Computed values

Within HSE06 hybrid DFT, Ba3SrGe2S8 [Pm, no. 6] (lattice fixed to that of Ba3SrGe2Se8) is found to have a theoretical energy band gap of 3.52 eV.
Y2HfC3 [I4/mmm, no. 139] was studied in DFT (PBEsol) (remark: without LO-TO splitting), where its highest phonon wavenumber at q = 0 (without LO–TO splitting) equals 539 cm⁻¹.